DFT results

Crystal  Case  Theory  Remark  Et − Ev (+2/+1), a-InGa₃Zn₂O₈ [eV]  Et − Ev (+2/0), a-InGa₃Zn₂O₈ [eV]
an O vacancy near the interface of amorphous HfO2 on amorphous InGa3Zn2O8  0.7 Å into the amorphous InGa3Zn2O8 from interface 2, at a site bonded to 1 Ga + 1 Hf + 1 Zn  TASK  one site in one model; one charge is only metastable; the glass itself may hold the carrier; not converged with the cell's size; a lower structure may be missing; the same calculation in HSE06 missed its lab check  3.66  2.87